DFT results

At the rev-vdW-DF2 level, the elementary step Si₂H₆* → SiH₃SiH₂* + H* on the Ni/Si-terminated NiSi(111) surface precovered by 0.6 iPr-dad nm⁻² (1.54 nm² cell, iPr-dad: 1,4-diisopropyl-1,4-diazabutadiene) shows a Si-H distance in the transition state (breaking bond) of 1.98 Å, a magnitude of the transition state's imaginary frequency (rigid slab) of 502 cm-1, a net Bader charge on the adsorbate in the transition state of -0.09 e and a zero-point correction to the forward barrier of -0.05 eV.
At the rev-vdW-DF2 level, the surface reaction SiHCl₃* → SiCl₃* + H* on CsCl-type RuSi (110), Ru/Si-terminated, carrying 7.2 Cl per nm² beforehand (A = 0.97 nm²) (remark: the layer rearranges into a higher form than its reference, and a lower one may exist; a lower path may have been missed; DFT didn't follow the whole path) shows a Si-H distance in the transition state (breaking bond) of 2.13 Å, a magnitude of the transition state's imaginary frequency (rigid slab) of 209 cm-1, a net Bader charge on the adsorbate in the transition state of -0.14 e and a zero-point correction to the forward barrier of -0.08 eV.
According to rev-vdW-DF2, SiH₃Cl* → SiH₂Cl* + H* over Si-terminated TaSi₂(101̄2) in the presence of 3.9 N(CH₃)₂ per nm² (A = 1.53 nm²) (remark: the saddle has no imaginary mode on a rigid slab; the layer rearranges into a higher form than its reference, and a lower one may exist) has a Si-H distance in the transition state (breaking bond) of 2.37 Å, a net Bader charge on the adsorbate in the transition state of -0.93 e and a zero-point correction to the forward barrier of -0.08 eV.
According to rev-vdW-DF2, the reaction Si3H8* → SiH3SiHSiH3* + H* on Ni-terminated δ-Ni2Si(100) (axes b < a < c) precovered with 2.9 PF3 per nm² (1.05 nm² cell) (remark: the layer rearranges into a higher form than its reference, and a lower one may exist) has a Si-H distance in the transition state (breaking bond) of 2.20 Å, a magnitude of the transition state's imaginary frequency (rigid slab) of 299 cm-1, a net Bader charge on the adsorbate in the transition state of 0.33 e and a zero-point correction to the forward barrier of -0.05 eV.